Simulation summary

Within r²SCAN, silicon on the carbon site (SiC) (site 2 of 4) in W2Mo5C7 [No. 187] (14.3% Si-doped) is found to have a density of states within about 0.4 eV of the Fermi level of 0.307 states/eV per atom. Aluminum on the germanium site (AlGe) (site 1 of 3) in ordered SrSi0.25Ge0.75 [No. 25] (1/12 substitution) was studied in r²SCAN, where its density of states within about 0.4 eV of the Fermi level equals 0.313 states/eV per atom.